| crystal | symmetry | theory | computed energy band gap [eV] |
|---|---|---|---|
| Zn$_3$HgS$_3$Se | R3m | DFT-PBEsol | 0.71 |